{"formula": "reaction Co(iPr-amd)2* → Co(CH3CH(CH2)NC(CH3)NCH(CH3)CH3)(iPr-amd)* + H* on Co/Si-terminated CoSi(100) precovered with 3.8 I per nm²", "case": "1.56 nm² cell, iPr-amd: N,N'-diisopropylacetamidinate", "xc": "rev-vdW-DF2", "remark": "this method missed its lab check on clean surfaces' barriers; the barrier may be too high, as the path starts above the reactants' lowest state; the search may have missed a lower arrangement of the layer", "Ea from the adsorbed reactant [eV]": 0.99}
{"formula": "monoclinic Ga2O3", "case": "Fe_Ga–Ge_Ga center, charge +1, spin 5/2, on the Ga site with 4 O at a mean 1.84 Å and the Ga site with 6 O at a mean 2.00 Å, about C1 symmetry, nucleus: O with 2 Ga at 1.84 Å and 1 Fe at 1.96 Å, 1.96 Å from the atom with the most spin", "xc": "HSE", "principal component of A(¹⁷O) with the smallest absolute value [MHz]": -12.3, "¹⁷O principal hyperfine coupling constant (middle by magnitude) [MHz]": -15.0, "oxygen-17 hyperfine interaction tensor eigenvalue farthest from zero [MHz]": -19.6, "core correction A1c to the ¹⁷O Fermi-contact hyperfine coupling [MHz]": 2.69}